First-principles data

compound	case	theory	remark	adsorption energy of the reacted state relative to the gas-phase molecule (negative if exothermic) [eV]
Sn(NMe2)4 adsorbed on hydroxylated monoclinic HfO2(-111), with 2.3 terminal OH, 2.3 bridging OH and 2.3 H2O per nm²	coverage 0.76 per nm², reacted: SnC8H25N4 (with H from the surface, on Hf and O)	r²SCAN+rVV10	not checked against measurements; other products may be lower	-2.80